| Crystal | Case | Method | Remark | Result |
|---|---|---|---|---|
| amorphous In-Ga-O with In:Ga = 1:5 | Ga atom (with a share of the trapped electrons; neighbours O at 1.87, 1.91 and 1.94 Å; nearest metal Ga at 2.47 Å; 1.45 Å from the defect) at an O vacancy (charge 0; the missing O was bonded to 3 Ga; nearest metals Ga at 1.4 Å, Ga at 1.7 Å, Ga at 2.1 Å, Ga at 3.1 Å and Ga at 3.6 Å) | r²SCAN | such values missed their lab check; a learned potential made the glass | C_Q(⁷¹Ga) -21.0 MHz; quadrupolar asymmetry parameter ηQ 0.82 |
| amorphous In-Ga-O with In:Ga = 1:2 | Ga atom (neighbours O at 1.81, 1.88 and 1.94 Å; H at 1.53 Å; nearest metal Ga at 3.04 Å; 1.53 Å from the defect) at an O vacancy holding two H (charge 0; as two H on metals; the missing O was bonded to 2 Ga; nearest metals Ga at 1.7 Å, Ga at 1.9 Å, Ga at 2.6 Å, In at 3.4 Å and In at 3.5 Å) | r²SCAN | such values missed their lab check; a learned potential made the glass; includes a lasting rearrangement of the glass | C_Q(⁷¹Ga) -33.3 MHz; quadrupolar asymmetry parameter ηQ 0.74 |
| Ga2O3 in the amorphous state | Ga atom (bonded to 6 O; 3.95 Å from the defect) at interstitial H (charge -1; as H on metal; nearest metals Ga at 1.5 Å, Ga at 2.4 Å, Ga at 3.1 Å, Ga at 3.2 Å and Ga at 3.3 Å) | LAK on r2SCAN geometries | such values missed their lab check; a learned potential made the glass; usually not the lowest form at this charge | C_Q(⁷¹Ga) 15.6 MHz |
| amorphous Ga-Zn-O with Ga:Zn = 5:1 | Ga atom (bonded to 5 O; 3.23 Å from the defect) at interstitial H (charge -1; as H on metal; nearest metals Ga at 1.6 Å, Ga at 1.7 Å, Ga at 2.8 Å, Ga at 3.0 Å and Ga at 3.1 Å) | r²SCAN | such values missed their lab check; a learned potential made the glass; usually not the lowest form at this charge | C_Q(⁷¹Ga) 14.9 MHz; quadrupolar asymmetry parameter ηQ 0.84 |
| amorphous Ga-Zn-O with Ga:Zn = 2:1 | Ga atom (bonded to 4 O; 3.06 Å from the defect) at an O vacancy holding one H (charge +1; as H on metal; the missing O was bonded to 2 Ga and 1 Zn; nearest metals Ga at 1.6 Å, Zn at 2.4 Å, Ga at 2.4 Å, Ga at 3.1 Å and Ga at 3.1 Å) | LAK on r2SCAN geometries | such values missed their lab check; a learned potential made the glass | C_Q(⁷¹Ga) 9.7 MHz |